Calculated properties

1. CuRhSe2 (space group R-3m, #166): DFT-HSE06 calculated lowest direct bandgap 1.86 eV, calculated band gap with SOC 0.78 eV, calculated direct band gap with SOC 1.80 eV
2. NbGe (space group P212121, #19): DFT-r2SCAN ε″ (interband, 3 eV) 16, ε″ (interband, 5 eV) 14
3. Sc2InN (space group Cmcm): DFT-r2SCAN DOS at EF 0.34 per eV per atom
4. CsKLiH3 (space group P21/m, #11): DFT-r2SCAN avg. Bader charge (Cs) 0.77 e, avg. Bader charge (K) 0.79 e, avg. Bader charge (Li) 0.87 e, avg. Bader charge (H) -0.81 e
5. La3Sn2Ge2 (space group Immm): DFT-r2SCAN unscreened Drude ħω_p 2.59 eV, unscreened plasma energy (minimum over polarisation directions) 1.83 eV, lowest volume plasmon energy Ep 12.90 eV, absorptance averaged over the solar spectrum in the opaque limit 49 %, luminous transmittance T_lum for a 10 nm thin film 30 %, spectral width of the indefinite-permittivity range 0.00 eV
6. Ca3W3N5 (space group P-1, #2): DFT-r2SCAN number of electrons in occupied 5d states per W atom 4.3, centroid of the occupied W 5d PDOS (EF = 0) -3.89 eV, number of electrons in occupied 2p states per N atom 4.3, centroid of the occupied N 2p PDOS (EF = 0) -4.85 eV
7. Sc3Pt4Al (space group P4/mmm, #123): DFT-r2SCAN ε″ (interband, 0.5 eV) 40, ε″ (interband, 0.75 eV) 42, ε″ (interband, 1 eV) 29, ε″ (interband, 1.25 eV) 18, ε″ (interband, 1.5 eV) 14, ε″ (interband, 2 eV) 8.6
8. Sr2Mg12Pt7 (space group P-6, #174): DFT-r2SCAN ΔEf -0.76 eV per atom
9. TlSrTbBr6 (space group P-31c, #163): r²SCAN+rVV10 energy offset between the first and second valence bands 0.38 eV
10. Fr2NaGaCl6 (space group Fm-3m): r²SCAN+rVV10 avg. Bader charge (Fr) 0.88 e, avg. Bader charge (Na) 0.89 e, avg. Bader charge (Ga) 1.71 e, avg. Bader charge (Cl) -0.73 e
11. ordered CaPd2Ge0.5Si0.5 (space group P-3m1, #164): DFT-r2SCAN avg. Bader charge (Ca) 1.43 e, avg. Bader charge (Pd) -0.76 e, avg. Bader charge (Ge) 0.01 e, avg. Bader charge (Si) 0.17 e
12. TlHgSnBr5 (space group C2/c, #15): r²SCAN+rVV10 avg. Bader charge (Tl) 0.73 e, avg. Bader charge (Hg) 0.71 e, avg. Bader charge (Sn) 1.21 e, avg. Bader charge (Br) -0.53 e
13. YMgInGa (space group Pmmm, #47): DFT-r2SCAN unscreened Drude ħω_p 5.31 eV, unscreened plasma energy (minimum over polarisation directions) 5.22 eV, lowest volume plasmon energy Ep 12.98 eV, plasmonic quality factor −ε1/ε2 at 633 nm 0.35, absorptance averaged over the solar spectrum in the opaque limit 36 %, luminous transmittance T_lum for a 10 nm thin film 16 %
14. CaCuMg6O8 (space group P4/mmm, #123): r²SCAN+U ΔEf -2.70 eV per atom
15. Y5Sc (space group P-62m, #189): DFT-r2SCAN interband ε2 averaged over 800–2500 nm 26
16. Ba4LaZr3O12 (space group Im-3m, #229): DFT-r2SCAN shear modulus G 73.9 GPa, E-modulus 186 GPa, Poisson coefficient 0.26, ρ 6.00 g cm⁻³, bulk modulus 130 GPa, universal anisotropy index (5G_V/GR + KV/KR − 6) 0.21
17. C26H16N8O4 (space group P-1): r²SCAN+rVV10 V/N 9.2 A^3/atom
18. C8H15NO6 (space group P1, #1): r²SCAN+rVV10 number of electrons in occupied 2p states per N atom 3.9, centroid of the occupied N 2p PDOS (E_VBM = 0) -6.99 eV
19. La10In3Sb3 (space group P-62m, #189): DFT-r2SCAN La 5d partial density of states at the Fermi level per eV per La atom 0.67, La 4f partial density of states at the Fermi level per eV per La atom 0.056, In 5s partial density of states at the Fermi level per eV per In atom 0.009, In 5p partial density of states at the Fermi level per eV per In atom 0.58, Sb 5s partial density of states at the Fermi level per eV per Sb atom 0.014, Sb 5p partial density of states at the Fermi level per eV per Sb atom 0.068
20. BiAlS3 (space group Ama2): r²SCAN+rVV10 shifted to the HSE06 gap absorption threshold for vertical transitions at α = 1 μm⁻¹ 3.06 eV, calculated energy difference ΔE (absorption onset minus band gap) 0.41 eV, absorption threshold for vertical transitions at α = 10 μm⁻¹ 3.31 eV, direct optical absorption coefficient α at λ = 589 nm 0.00 per μm, maximum theoretical PV efficiency for a 0.5-micrometer-thick absorber (direct absorption only) 3.7 %
21. LiAgIn2Se4 (space group I-4, #82): r²SCAN+rVV10 linear pressure coefficient of Eg 53.2 meV/GPa, calculated hydrostatic deformation potential of the gap (dE_g/dlnV) -2.29 eV, calculated volume deformation potential of the minimum direct band gap -2.29 eV, bulk modulus 43.1 GPa
22. BaAgSb (space group P-6m2, #187): r²SCAN+rVV10 shear modulus G 27.7 GPa, E-modulus 69.3 GPa, Poisson coefficient 0.25, ρ 6.46 g cm⁻³, bulk modulus 44.5 GPa, universal anisotropy index (5G_V/GR + KV/KR − 6) 0.38
23. Mg2PdIn (space group P4/mmm, #123): DFT-r2SCAN avg. Bader charge (Mg) 1.55 e, avg. Bader charge (Pd) -2.03 e, avg. Bader charge (In) -1.06 e
24. NbRhGa (space group P63/mmc, #194): DFT-r2SCAN color coordinate L* 82, CIELAB a* -1, b* -1, metric chroma C*ab 1